formula & case & functional & remark & result \\
\hline
vacancy on the Si sublattice near the nitrided SiO$_{2}$/4H-SiC interface on the polar faces & 0.6 Å into the 4H-SiC from interface 1, the Si face, (0001), of 4H-SiC against nitrided SiO2, at a site bonded to 3 C + 1 N & TASK & one site in one model; the defect moves or rebonds away from this site; the same calculation in HSE06 missed its lab check & effective correlation energy U (charge +1) 0.35 eV \\
Zn_Si near the a-SiO$_{2}$/a-InGaZnO$_{4}$ interface & 0.5 Å from interface 2 in a-SiO$_{2}$, coordinated by 4 O & HISS & one site in one model; includes a wider rearrangement of the stack; involves a charge at which the stack's own anions bond to each other; not converged with the cell's size; the same calculation in HSE06 missed its lab check & effective correlation energy U (charge -1) 0.57 eV \\
Ga vacancy near the Al$_{2}$O$_{3}$/In$_{0.5}$Ga$_{0.5}$As(001) (As-terminated) interface & distance 8.4 Å into In$_{0.5}$Ga$_{0.5}$As from interface 2, As-terminated (001) lower face of In$_{0.5}$Ga$_{0.5}$As meeting Al$_{2}$O$_{3}$, site coordinated by 4 As & HISS & one site in one model; the defect moves or rebonds away from this site; the same calculation in HSE06 missed its lab check & effective correlation energy U (charge -1) -0.29 eV \\
substitutional In on the As site near the In-terminated InAs(001) surface covered with HfO$_{2}$ & InAs side of interface 1 (upper cation-terminated (001) face, against HfO$_{2}$), 8.2 Å deep, coordinated by 4 In & TASK & one site in one model; includes a wider rearrangement of the stack; not converged with the cell's size; the same calculation in HSE06 missed its lab check & effective correlation energy U (charge +2) 0.39 eV \\
N_O near the SiO$_{2}$/Al$_{0.25}$Ga$_{0.75}$N polar-face interfaces & 1.2 Å into amorphous SiO$_{2}$ from interface 2 (N face, (000$\bar{1}$), of Al$_{0.25}$Ga$_{0.75}$N), site bonded to 2 Si & HISS & one site in one model; includes a wider rearrangement of the stack; not converged with the cell's size; the same calculation in HSE06 missed its lab check & effective correlation energy U (charge +2) 1.27 eV; effective correlation energy U (charge +1) 2.32 eV; effective correlation energy U (charge 0) -0.95 eV \\
V_Ga near the interface of Al$_{2}$SiO$_{5}$ with the (0001) face of GaN & 3.5 Å into the GaN from interface 1 (Ga-face (0001) GaN against Al$_{2}$SiO$_{5}$), site bonded to 4 N & HSE06 & one site in one model; the defect moves or rebonds away from this site; includes a wider rearrangement of the stack; not converged with the cell's size; this method missed its lab check & effective correlation energy U (charge +2) 0.71 eV; effective correlation energy U (charge +1) 0.01 eV \\
C interstitial near the amorphous HfO$_{2}$/amorphous InGaZn$_{4}$O$_{7}$ interface & 4.3 Å into the amorphous HfO2 from interface 1, bonded to 3 O at charge +4, bonded to 1 Hf + 2 O at charge +2 & HSE06 & one site in one model; includes a wider rearrangement of the stack; not converged with the cell's size; this method missed its lab check & effective correlation energy U (charge +3) -1.73 eV \\
O_i near the SiO$_{2}$/Si$_{3}$N$_{4}$ interface & host a-Si$_{3}$N$_{4}$, depth from interface 2: 1.4 Å, bonded neighbors: 2 Si at q = +2, 2 Si at q = -2 & HISS & one site in one model; includes a wider rearrangement of the stack; the defect moves or rebonds away from this site; not converged with the cell's size; its depth differs with its charge; the same calculation in HSE06 missed its lab check & effective correlation energy U (charge +1) 0.65 eV \\
interstitial O near the interfaces of Hf$_{0.5}$Zr$_{0.5}$O$_{2}$ on an interfacial SiO$_{2}$ layer on Si(001) & 0.7 Å into the amorphous SiO2 from interface 2, the first interface of SiO2 with Hf0.5Zr0.5O2, bonded to 1 Hf + 2 Zr at charge 0, bonded to 1 Hf + 2 Si at charge -2 & r²SCAN & one site in one model; the defect moves or rebonds away from this site; its depth differs with its charge; the same calculation in HSE06 missed its lab check & effective correlation energy U (charge -1) -2.91 eV \\
interstitial H near the interface of amorphous Al2O3 on SnO(001) & 5.3 Å into SnO from interface 2, charge +1 configuration bonded to 1 O, charge -1 configuration bonded to 2 Sn & TASK & one site in one model; the same calculation in HSE06 missed its lab check & effective correlation energy U (charge 0) -0.80 eV \\
a-La$_{2}$O$_{3}$/a-HfO$_{2}$ interface with a nearby oxygen vacancy & d = 1.3 Å from interface 1 into a-HfO$_{2}$, first shell 3 Hf / 1 La & r²SCAN & one site in one model; a nearby site is lower; a lower state of another sort isn't counted; includes a wider rearrangement of the stack; the same calculation in HSE06 missed its lab check & effective correlation energy U (charge 0) 0.72 eV \\
interstitial H near the interface of pseudomorphic In0.5Ga0.5As on InP(001) & 3.1 Å into the In0.5Ga0.5As from interface 1, bonded to 1 As at charge +1, bonded to 1 Ga at charge -1 & r²SCAN & one site in one model; the same calculation in HSE06 missed its lab check & effective correlation energy U (charge 0) -0.61 eV \\
a-ZrO$_{2}$/a-Al$_{2}$O$_{3}$ interface with a nearby oxygen vacancy & d = 0.1 Å from interface 1 into a-Al$_{2}$O$_{3}$, first shell 2 Al / 1 Zr & HISS & one site in one model; the same calculation in HSE06 missed its lab check & effective correlation energy U (charge 0) 1.12 eV; effective correlation energy U (charge -1) 0.67 eV \\
Te on Si's site near the interface of pseudomorphic Si0.75Ge0.25 on Si(001) & 2.1 Å into the Si0.75Ge0.25 from interface 1, at a site bonded to 4 Si & r²SCAN & one site in one model; includes a wider rearrangement of the stack; the same calculation in HSE06 missed its lab check & effective correlation energy U (charge +1) 0.22 eV \\
a Si vacancy near the interface of HfO2 on Si(001) & 0.3 Å into the Si from interface 2, the lower (001) face of Si against HfO2, at a site bonded to 2 O + 2 Si & HSE06 & one site in one model; the defect moves or rebonds away from this site; includes a wider rearrangement of the stack; this method missed its lab check & effective correlation energy U (charge +1) -2.24 eV; effective correlation energy U (charge 0) 2.25 eV \\
interstitial hydrogen close to the interface between Al$_{2}$O$_{3}$ and Al$_{0.25}$Ga$_{0.75}$N(0001) & 5.1 Å into amorphous Al$_{2}$O$_{3}$ from interface 1, Ga face (0001) of Al$_{0.25}$Ga$_{0.75}$N against Al$_{2}$O$_{3}$, bonded to 1 O at charge +1 and to 2 Al at charge -1 & TASK & one site in one model; the H stays a proton, with its electrons on the stack's own atoms; its depth differs with its charge; the same calculation in HSE06 missed its lab check & effective correlation energy U (charge 0) -3.92 eV \\
interstitial H near the Al$_{2}$O$_{3}$/In-terminated InP(001) interface & 0.7 Å into the amorphous Al2O3 from interface 2, the lower cation-terminated (001) face of InP against Al2O3, bonded to 1 O at charge +1, bonded to 1 In at charge -1 & HSE06 & one site in one model; includes a wider rearrangement of the stack; the H stays a proton, with its electrons on the stack's own atoms; its depth differs with its charge; this method missed its lab check & effective correlation energy U (charge 0) -1.46 eV \\
O interstitial near the amorphous HfO$_{2}$/amorphous In$_{3}$GaZn$_{2}$O$_{8}$ interface & 4.3 Å into amorphous In$_{3}$GaZn$_{2}$O$_{8}$ from interface 2, bonded to 1 In + 2 O at charge +2 and to 3 In + 1 Zn at charge -2 & r²SCAN & one site in one model; includes a wider rearrangement of the stack; not converged with the cell's size; its depth differs with its charge; the same calculation in HSE06 missed its lab check & effective correlation energy U (charge 0) 1.02 eV \\
Si vacancy defect near the (001) Si/Si$_{2}$N$_{2}$O interface & d = 3.5 Å into Si from interface 2, 4 bonded Si neighbours & TASK & one site in one model; a nearby site is lower; a lower state of another sort isn't counted; includes a wider rearrangement of the stack; the carrier is trapped on other atoms nearby; its rebonding leaves an atom further out short of a bond; not converged with the cell's size; the same calculation in HSE06 missed its lab check & effective correlation energy U (charge 0) 0.39 eV \\
near-interface oxygen interstitial in a-HfO$_{2}$/ML-WS$_{2}$ & 0.1 Å into the monolayer WS2 from interface 1, bonded to 1 S at charge 0, bonded to 1 H + 1 Hf at charge -2 & HSE06+D3(BJ) & one site in one model; the defect moves or rebonds away from this site; its depth differs with its charge; this method missed its lab check & effective correlation energy U (charge -1) -1.94 eV \\
B interstitial close to the Si(001)/Si$_{4}$O$_{5}$N$_{2}$ interface & 0.5 Å into the amorphous Si4O5N2 from interface 2, bonded to 1 O + 2 Si at charge +1, bonded to 1 N + 1 O + 1 Si at charge -1 & r²SCAN & one site in one model; its depth differs with its charge; the same calculation in HSE06 missed its lab check & effective correlation energy U (charge +1) 3.10 eV \\
amorphous In-Zn-O (In:Zn = 1:1) containing one interstitial O$_{2}$ molecule & mean across sites adjacent to voids & HSE06 & a learned potential made the glass; not checked against measurements, and a related check on crystals missed & effective correlation energy U 0.22 eV \\
O interstitial near the amorphous Al$_{2}$O$_{3}$/amorphous InGa$_{3}$Zn$_{2}$O$_{8}$ interface & depth of 6.9 Å in amorphous InGa$_{3}$Zn$_{2}$O$_{8}$ from interface 2, 2 O neighbor(s) in charge state +2, 1 Ga and 2 In neighbor(s) in charge state -2 & r²SCAN & one site in one model; the same calculation in HSE06 missed its lab check & effective correlation energy U (charge +1) 0.50 eV \\
Zn_Al near the a-Al$_{2}$O$_{3}$/a-In$_{3}$GaZn$_{2}$O$_{8}$ interface & 1.2 Å from interface 2 in a-Al$_{2}$O$_{3}$, coordinated by 4 O & HISS & one site in one model; involves a charge at which the stack's own anions bond to each other; the same calculation in HSE06 missed its lab check & effective correlation energy U (charge 0) -0.36 eV \\